crystal & space group & case & functional & remark & result \\
\hline
rhombohedral NbAg$_3$SeTe$_3$ & R3m, rhombohedral & - & PBEsol & - & polycrystalline shear modulus in the Voigt-Reuss-Hill approximation 19.39 GPa; E$_{VRH}$ 52.09 GPa; elastic stiffness coefficient c$_{11}$ 70.73 GPa; elastic stiffness coefficient c$_{12}$ 30.64 GPa; elastic stiffness coefficient c$_{13}$ 44.45 GPa; elastic stiffness coefficient c$_{33}$ 163.0 GPa \\
orthorhombic AlIn$_3$SbN$_3$ & Pmm2, orthorhombic & - & HSE06 & - & polycrystalline shear modulus in the Voigt-Reuss-Hill approximation 44.75 GPa; E$_{VRH}$ 117.8 GPa; ν$_{VRH}$ 0.316; polycrystalline longitudinal sound velocity 5.166 km s⁻¹; transverse wave speed c$_T$ in a polycrystalline solid 2.679 km s⁻¹; Debye temperature from elastic wave velocities 341.8 K \\
orthorhombic ordered HgS$_{0.6}$Te$_{0.4}$ & Imm2, orthorhombic & - & PBEsol & - & polycrystalline shear modulus in the Voigt-Reuss-Hill approximation 14.89 GPa; E$_{VRH}$ 40.65 GPa; ν$_{VRH}$ 0.365; polycrystalline longitudinal sound velocity 2.987 km s⁻¹; transverse wave speed c$_T$ in a polycrystalline solid 1.377 km s⁻¹; Debye temperature from elastic wave velocities 151.0 K \\
rhombohedral Hf$_3$Te$_2$Se & R32, rhombohedral & - & LDA & - & polycrystalline shear modulus in the Voigt-Reuss-Hill approximation 72.04 GPa; E$_{VRH}$ 181.6 GPa; elastic stiffness coefficient c$_{11}$ 176.4 GPa; elastic stiffness coefficient c$_{12}$ 76.53 GPa; elastic stiffness coefficient c$_{13}$ 106.2 GPa; elastic stiffness coefficient c$_{33}$ 229.7 GPa \\
rhombohedral ordered In$_{0.8}$Al$_{0.2}$P$_{0.4}$Sb$_{0.6}$ & R3m, rhombohedral & - & PET-OMAD-S (machine-learned potential) & - & polycrystalline shear modulus in the Voigt-Reuss-Hill approximation 22.73 GPa; E$_{VRH}$ 59.22 GPa; elastic stiffness coefficient c$_{11}$ 83.03 GPa; elastic stiffness coefficient c$_{12}$ 32.86 GPa; elastic stiffness coefficient c$_{13}$ 31.17 GPa; elastic stiffness coefficient c$_{33}$ 94.62 GPa \\
tetragonal ordered Si$_{0.5}$Ge$_{0.1}$Sn$_{0.4}$ & I$\bar{4}$m2, tetragonal & - & PBEsol & - & polycrystalline shear modulus in the Voigt-Reuss-Hill approximation 40.46 GPa; E$_{VRH}$ 100.4 GPa; elastic stiffness coefficient c$_{11}$ 124.1 GPa; elastic stiffness coefficient c$_{12}$ 23.52 GPa; elastic stiffness coefficient c$_{13}$ 45.17 GPa \\
rhombohedral Bi$_2$InTlS$_4$ & R$\bar{3}$m, rhombohedral & m/n superlattice, m = 1, n = 1 & PET-OMat-S (machine-learned potential) & - & polycrystalline shear modulus in the Voigt-Reuss-Hill approximation 18.73 GPa; E$_{VRH}$ 49.14 GPa; elastic stiffness coefficient c$_{11}$ 73.40 GPa; elastic stiffness coefficient c$_{12}$ 25.95 GPa; elastic stiffness coefficient c$_{13}$ 34.63 GPa; elastic stiffness coefficient c$_{33}$ 55.42 GPa \\
trigonal ordered Ga$_{0.625}$Al$_{0.375}$P & P3m1, trigonal & - & PET-OMat-S (machine-learned potential) & - & polycrystalline shear modulus in the Voigt-Reuss-Hill approximation 47.28 GPa; E$_{VRH}$ 118.2 GPa; elastic stiffness coefficient c$_{11}$ 147.1 GPa; elastic stiffness coefficient c$_{12}$ 53.89 GPa; elastic stiffness coefficient c$_{13}$ 33.56 GPa; elastic stiffness coefficient c$_{33}$ 173.0 GPa \\
monoclinic Sn$_2$ZrS$_5$Se & Cm, monoclinic & - & rVV10 & - & polycrystalline shear modulus in the Voigt-Reuss-Hill approximation 18.08 GPa; E$_{VRH}$ 46.12 GPa; ν$_{VRH}$ 0.276 \\
tetragonal Cu$_2$Mo$_3$ & I4/mmm, tetragonal & - & SevenNet-l3i5 (machine-learned potential) & doubtful: it relaxed to a cell whose proportions differ from the given one's by over 8% & polycrystalline shear modulus in the Voigt-Reuss-Hill approximation 55.90 GPa; E$_{VRH}$ 154.4 GPa; elastic stiffness coefficient c$_{11}$ 251.9 GPa; elastic stiffness coefficient c$_{12}$ 205.6 GPa; elastic stiffness coefficient c$_{13}$ 193.2 GPa; elastic stiffness coefficient c$_{33}$ 265.3 GPa \\
trigonal V$_2$Nb$_2$CN$_3$ & P3m1, trigonal & - & PET-MAD-S 1.6 (machine-learned potential) & - & polycrystalline shear modulus in the Voigt-Reuss-Hill approximation 206.5 GPa; E$_{VRH}$ 499.6 GPa; elastic stiffness coefficient c$_{11}$ 521.2 GPa; elastic stiffness coefficient c$_{12}$ 125.0 GPa; elastic stiffness coefficient c$_{13}$ 153.0 GPa; elastic stiffness coefficient c$_{33}$ 711.9 GPa \\
hexagonal GaAu$_2$ & P6$_3$/mmc, hexagonal & - & PET-OMat-S (machine-learned potential) & - & polycrystalline shear modulus in the Voigt-Reuss-Hill approximation 13.66 GPa; E$_{VRH}$ 38.81 GPa; elastic stiffness coefficient c$_{11}$ 78.31 GPa; elastic stiffness coefficient c$_{12}$ 74.13 GPa; elastic stiffness coefficient c$_{13}$ 95.49 GPa; elastic stiffness coefficient c$_{33}$ 159.6 GPa \\
hexagonal CaBa$_2$Cl$_6$ & P$\bar{6}$2m, hexagonal & - & PET-OMat-S (machine-learned potential) & - & polycrystalline shear modulus in the Voigt-Reuss-Hill approximation 13.94 GPa; E$_{VRH}$ 37.03 GPa; elastic stiffness coefficient c$_{11}$ 53.04 GPa; elastic stiffness coefficient c$_{12}$ 31.27 GPa; elastic stiffness coefficient c$_{13}$ 25.57 GPa; elastic stiffness coefficient c$_{33}$ 52.26 GPa \\
cubic AlPdTiLi & F$\bar{4}$3m, cubic & - & PET-OMAD-S (machine-learned potential) & - & polycrystalline shear modulus in the Voigt-Reuss-Hill approximation 60.26 GPa; E$_{VRH}$ 154.2 GPa; elastic stiffness coefficient c$_{11}$ 159.3 GPa; elastic stiffness coefficient c$_{12}$ 95.18 GPa; elastic stiffness coefficient c$_{44}$ 91.81 GPa; ν$_{VRH}$ 0.280 \\
tetragonal Cu$_2$RhMg & P4/mmm, tetragonal & - & PET-OMat-S (machine-learned potential) & - & polycrystalline shear modulus in the Voigt-Reuss-Hill approximation 48.67 GPa; E$_{VRH}$ 128.9 GPa; elastic stiffness coefficient c$_{11}$ 146.8 GPa; elastic stiffness coefficient c$_{12}$ 116.0 GPa; elastic stiffness coefficient c$_{13}$ 99.53 GPa; elastic stiffness coefficient c$_{33}$ 173.4 GPa \\
Ti3SnO8 & C222 & - & PET-OMAD-S (machine-learned potential) & - & polycrystalline shear modulus in the Voigt-Reuss-Hill approximation 45.40 GPa; E$_{VRH}$ 125.4 GPa; highest Gamma-point phonon wavenumber of the calculated cell 791.4 cm⁻¹; mixing enthalpy with respect to I41/amd TiO$_2$ and I41/amd SnO$_2$ 29.60 meV/atom; ν$_{VRH}$ 0.382; polycrystalline longitudinal sound velocity 7.259 km s⁻¹ \\
rhombohedral Zn$_3$Cd$_4$S$_7$ & R3m, rhombohedral & - & Stillinger-Weber (force field) & - & polycrystalline shear modulus in the Voigt-Reuss-Hill approximation 38.94 GPa; E$_{VRH}$ 99.98 GPa; elastic stiffness coefficient c$_{11}$ 137.3 GPa; elastic stiffness coefficient c$_{12}$ 49.22 GPa; elastic stiffness coefficient c$_{13}$ 46.62 GPa; elastic stiffness coefficient c$_{33}$ 134.2 GPa \\
monoclinic SrGeV$_2$O$_8$ & C2/m, monoclinic & - & CHGNet 0.3.0 (machine-learned potential) & - & polycrystalline shear modulus in the Voigt-Reuss-Hill approximation 24.63 GPa; E$_{VRH}$ 61.64 GPa; ν$_{VRH}$ 0.251; polycrystalline longitudinal sound velocity 4.476 km s⁻¹; transverse wave speed c$_T$ in a polycrystalline solid 2.580 km s⁻¹; Debye temperature from elastic wave velocities 349.0 K \\
monoclinic SbAsSSe$_2$ & C2/m, monoclinic & - & PET-OMat-S+D3(BJ) (machine-learned potential) & - & polycrystalline shear modulus in the Voigt-Reuss-Hill approximation 20.24 GPa; E$_{VRH}$ 51.32 GPa; highest Gamma-point phonon wavenumber of the calculated cell 255.1 cm⁻¹; ν$_{VRH}$ 0.268 \\
triclinic ordered BaZn$_{0.75}$Hg$_{0.25}$As & P1, triclinic & - & MACE-MPA-0 (machine-learned potential) & - & polycrystalline shear modulus in the Voigt-Reuss-Hill approximation 14.44 GPa; E$_{VRH}$ 38.07 GPa; ν$_{VRH}$ 0.319; polycrystalline longitudinal sound velocity 3.067 km s⁻¹; transverse wave speed c$_T$ in a polycrystalline solid 1.583 km s⁻¹; Debye temperature from elastic wave velocities 170.0 K \\
Mg2In2IBr3Cl2 & Fmmm & - & MACE-MPA-0 (machine-learned potential) & - & polycrystalline shear modulus in the Voigt-Reuss-Hill approximation 13.97 GPa; E$_{VRH}$ 36.27 GPa; highest Gamma-point phonon wavenumber of the calculated cell 310.7 cm⁻¹; ν$_{VRH}$ 0.298; polycrystalline longitudinal sound velocity 3.488 km s⁻¹; transverse wave speed c$_T$ in a polycrystalline solid 1.871 km s⁻¹ \\
YHTe2 & P21/m & - & PET-OMAD-S+D3(BJ) (machine-learned potential) & - & polycrystalline shear modulus in the Voigt-Reuss-Hill approximation 16.24 GPa; E$_{VRH}$ 40.72 GPa; highest Gamma-point phonon wavenumber of the calculated cell 2005 cm⁻¹; ν$_{VRH}$ 0.253 \\
orthorhombic InKP$_2$S$_6$ & Imm2, orthorhombic & - & PBEsol & - & polycrystalline shear modulus in the Voigt-Reuss-Hill approximation 7.67 GPa; E$_{VRH}$ 19.60 GPa; highest Gamma-point phonon wavenumber of the calculated cell 634.1 cm⁻¹; mixing enthalpy with respect to Immm InPS$_3$ and Immm KPS$_3$ -0.234 meV/atom; ν$_{VRH}$ 0.279; polycrystalline longitudinal sound velocity 2.976 km s⁻¹ \\
YAuSi & P-6m2 & - & SevenNet-l3i5 (machine-learned potential) & - & polycrystalline shear modulus in the Voigt-Reuss-Hill approximation 33.40 GPa; E$_{VRH}$ 88.88 GPa; elastic stiffness coefficient c$_{11}$ 176.3 GPa; elastic stiffness coefficient c$_{12}$ 95.82 GPa; elastic stiffness coefficient c$_{13}$ 71.18 GPa; elastic stiffness coefficient c$_{33}$ 74.73 GPa \\